Calculated properties

When RbCrMo2O8 [P-3] is calculated with DFT-r2SCAN (remark: the magnetic order is undecided), the largest atomic magnetic moment is 2.33 μ_B, the saturation magnetization is 0.00 T and the FM stabilisation energy against the most favourable competing order is 0.0 meV per magnetic atom.

When CePO4 [Cmcm] is calculated with r2SCAN+U (remark: the magnetic order is undecided), the largest atomic magnetic moment is 0.95 μ_B, the saturation magnetization is 0.17 T and the FM stabilisation energy against the most favourable competing order is 0.0 meV per magnetic atom.

We ran r2SCAN+U on FeO$_{2}$ (iron dioxide) [C2] and found that its largest atomic magnetic moment is 3.91 μ_B, its saturation magnetization is 0.00 T and its FM stabilisation energy against the most favourable competing order is -85.8 meV per magnetic atom.

We ran r2SCAN+U on Cs$_{4}$NiO$_{5}$ [P-1] (remark: the magnetic order is undecided) and found that its largest atomic magnetic moment is 0.82 μ_B.

We ran DFT-r2SCAN on MnNbO$_{4}$ [C2/m] and found that its largest atomic magnetic moment is 3.24 μ_B, its saturation magnetization is 0.00 T and its FM stabilisation energy against the most favourable competing order is -4 meV per magnetic atom.

We ran DFT-r2SCAN on ordered FeTe$_{1.5}$Se$_{0.5}$ [R-3] and found that its largest atomic magnetic moment is 3.15 μ_B, its abs(P(E$_{F}$)) is 10 % and its FM stabilisation energy against the most favourable competing order is -32 meV per magnetic atom.

We ran DFT-r2SCAN on A-site-ordered perovskite BaCo$_{2}$LaO$_{6}$ and found that its largest atomic magnetic moment is 1.99 μ_B and its abs(P(E$_{F}$)) is 44 %.

When AlF$_{6}$Mo [R-3] is calculated with DFT-r2SCAN, the largest atomic magnetic moment is 1.74 μ_B, the saturation magnetization is 0.36 T and the FM stabilisation energy against the most favourable competing order is 0.0 meV per magnetic atom.